Calculated properties

| formula | system | functional | remark | result |
|---|---|---|---|---|
| silicon-I | interstitial As atom, charge 0, spin 1/2, about Cs symmetry, nucleus: Si with 4 Si at 2.36 to 2.39 Å, 3.04 Å from the atom with the most spin, mean of 2 alike | HSE06 | the isotropic part lacks core polarization | Fermi-contact hyperfine coupling a for silicon-29 -62.4 MHz; anisotropic ²⁹Si hyperfine constant b (A∥ = a + 2b) -1.32 MHz |
| CN overlayer on CsCl-structured RuSi(110) with both Ru and Si exposed | 0.97 nm² of surface per periodic cell | optB88-vdW//rev-vdW-DF2 | not checked against measurements; the surface itself rearranges; at best metastable in rev-vdW-DF2; a forced packing, past saturation | adsorbate formation energy, averaged over all adsorbates at 14.4/nm², with respect to CH4(g), NH3(g) and H2(g) 3.66 eV |